First-principles data

When B4PAs2Sb (No. 25) is calculated with HSE06 hybrid DFT, the computed largest spacing between adjacent energy levels near the Fermi level is 1.209 eV and the computed gap between the highest occupied and lowest unoccupied levels is 1.209 eV. We ran DFT (PBEsol) on CaMn2NP (No. 63) (remark: without LO-TO splitting) and found that its highest Γ-point phonon frequency is 743 cm⁻¹. We ran r2SCAN meta-GGA on the point defect Va_Rh (q = 0) in Zr3IrRh2Zn3 (No. 157) (supercell size: 27 atoms) and found that its average outward displacement of the defect's nearest neighbors is -0.008 Å and its largest displacement of a host atom is 0.090 Å. When the point defect Va_Mg (q = 0) in MgTi2Pd4Zn (No. 166) (32-atom supercell, referenced to the pure elements) is calculated with DFT (PBEsol), the formation enthalpy is 2.12 eV. We ran DFT (PBEsol) on Si substituting for Ge in Co3Ga2Ge (Cmmm) (1 in 4) and found that its lattice parameter a is 4.024 Å, its unit cell dimension b is 12.10 Å, its lattice constant c is 2.829 Å, its ⟨d_NN⟩ (dopant site, 8-fold coordination) is 2.392 Å and its ΔV_atom/V_atom is -1.021 %. We ran HSE06 hybrid DFT on a (110) film of ScPt (about 14 Å thick, with Pd for the outermost Pt) and found that its D(E) averaged from about 0.2 eV below to about 0.2 eV above E_F is 0.497 states/eV per atom. We ran DFT-LDA on the point defect Fe_Ru in RuAl6 (No. 63) (site fraction 1/4) (remark: doubtful: it includes the strain energy of another functional's geometry) and found that its substitutional energy is 0.63 eV. When the (001) surface of MnAu5Cu6 (Immm) (17.8 Å film) is calculated with r2SCAN meta-GGA, the computed band-gap energy is 0.00 eV. We ran DFT (PBEsol) on the point defect In_Zn (site 3 of 6) in Mg2Zn6S7Se (No. 156) (site fraction 1/18) (remark: doubtful: the moment doesn't fit the electron count, so bands are partly filled on this k-mesh) and found that its total spin magnetic moment of the cell is 0.875 Bohr magnetons and its highest spin magnetic moment among all atomic sites is 0.176 Bohr magnetons. When a neutral Ga-on-Zr antisite in Zr4ZnGa (I422) (24-atom cell) is calculated with r2SCAN meta-GGA, the average outward displacement of the defect's nearest neighbors is -0.005 Å and the largest displacement of a host atom is 0.057 Å. We ran r2SCAN meta-GGA on a (110)-oriented surface of Mg5Pd4Sn (No. 123) (film 4.4 angstroms in thickness) and found that its electron work function is 3.97 eV. When In substituting for Zn (site 3 of 4) in Cd4Zn4S7Se (P3m1) (1 in 12) is calculated with r2SCAN meta-GGA (remark: doubtful: the moment doesn't fit the electron count, so bands are partly filled on this k-mesh), the total spin magnetic moment of the cell is 0.875 Bohr magnetons and the highest spin magnetic moment among all atomic sites is 0.227 Bohr magnetons. When a freestanding sheet of Fe2Ga2S5 (No. 164) (layer number N = 1) is calculated with DFT-LDA (remark: not the ground state), the magnetic moment per atom is 0.80 μB/atom. We ran DFT-LDA on the point defect S_Se in TaNbSe8 (No. 89) (6.25% S-doped) (remark: doubtful: the cells may differ in a second way, such as a distortion that only some of them made, so their differences needn't come from the stated change) and found that its D(E) averaged from about 0.4 eV below to about 0.4 eV above E_F is 0.266 states/eV per atom. We ran HSE06 hybrid DFT on P substituting for S (site 2 of 5) in a sheet of ZrSn4S10 (1 in 20) (remark: doubtful) and found that its conduction band minimum below the vacuum level is 5.78 eV. When a (100)-oriented surface of CeSiO4 (No. 141) (film 10.5 angstroms in thickness) is calculated with r2SCAN meta-GGA, the ionisation energy is 7.35 eV. When a (110)-oriented surface of BaO6Br2 (No. 15) (film 12.3 angstroms in thickness) is calculated with optPBE-vdW, the computed band-gap energy is 4.31 eV. When the point defect Va_Cu (q = 0) in SrCu4As2 (No. 136) (supercell size: 28 atoms) is calculated with HSE12s, the D(E) averaged from about 0.4 eV below to about 0.4 eV above E_F is 0.155 states/eV per atom. We ran HSE12s on a (100)-oriented surface of RhPd3 (No. 139) (film 3.9 angstroms in thickness) and found that its computed band-gap energy is 0.00 eV. We ran HSE06 hybrid DFT on a (100)-oriented surface of YOs2Si2 (No. 139) (film 6.2 angstroms in thickness) and found that its D(E) averaged from about 0.2 eV below to about 0.2 eV above E_F is 0.471 states/eV per atom. When the point defect Pd_In (q = 0) in La3Pd2CuIn3 (No. 157) (27-atom supercell, referenced to the pure elements) is calculated with AM05 (remark: doubtful: it includes the strain energy of another functional's geometry), the formation enthalpy is 0.31 eV. When the (11-20) surface of BaRh2Sb (R-3m) (9.0 Å film) is calculated with HSE06 hybrid DFT (remark: doubtful), the computed band-gap energy is 0.37 eV. When a freestanding sheet of RhPoAt (No. 12) (thickness of 2 layers) is calculated with r2SCAN+D3(BJ), the cleavage energy is 0.39 J m⁻². We ran r2SCAN meta-GGA on Ca3Pt4Si2 (No. 12) and found that its formation energy per atom is -1.02 eV atom⁻¹.